Formula & Method & Entropy change of the reaction at 298 K and 1 bar [J/(mol K)] & ZPE correction to ΔH$_{rxn}$ [kJ mol⁻¹] \\
\hline
gas-phase conversion of Si(OCH$_3$)$_4$ to CH$_3$OSi(OCH$_3$)(SiH$_3$)OCH$_3$ via silylation by SiH$_4$ with release of CH$_3$OH & ωB97X-D3(BJ) & 43.9 & 5.0 \\